Computed values

compound, symmetry, system, method, remark, result
In₃Al₃P₄As₂, P3m1, -, GFN1-xTB (tight binding), without LO-TO splitting, highest-frequency Γ mode without LO–TO splitting 408 cm^-1
FrCsNaSb, P3̄m1, -, DFT (PBEsol), -, elastic stiffness constant C33 11.50 GPa; elastic stiffness constant C44 8.29 GPa; Poisson's ratio νH in the Hill approximation 0.244; polycrystalline longitudinal elastic wave velocity vl 2.096 km s⁻¹; aggregate shear-wave velocity VS 1.220 km s⁻¹; elastic-constant Debye temperature TD 113.3 K
TaV₅Nb, P1̄, external pressure of 10 GPa, DFT (r2SCAN), -, a 5.279 angstrom; cell length b 6.744 angstrom; cell length c 6.801 angstrom; D_calc 8.953 g/cm^3; average nearest-neighbor distance 2.516 angstrom; shortest V–neighbor distance in the first coordination shell 2.459 angstrom
C₉H₁₀P₂, P2₁, -, HSE06+D3, doubtful, electron band mass 4.17 mₑ
Mn₈Zn, I4/mmm, -, DFT (PBEsol), doubtful, total magnetic moment per atom 0.51 Bohr magnetons per atom
ZnAlSbSe, R3m, -, DFT (PBEsol), without LO-TO splitting, highest-frequency Γ mode without LO–TO splitting 344 cm^-1
RhLi7, Fm-3m, -, DFT (PBEsol), -, cell volume per atom 15.2 Å³/atom
ordered Sr₃As₁.₅P₀.₅, Cm, -, DFT-LDA, doubtful: it includes the strain energy of another functional's geometry, formation enthalpy -1.22 eV atom⁻¹